DFT results

ωB97M-V//ωB97X-D3(BJ) predicts that gaseous PbS (name: lead monosulfide) has a Pb 6p character of the excess-electron orbital in the relaxed anion of 78 %, a S 3p character of the excess-electron orbital in the relaxed anion of 18 % and a √⟨r²⟩ of the excess-electron orbital at the anion's equilibrium structure of 2.4 Å.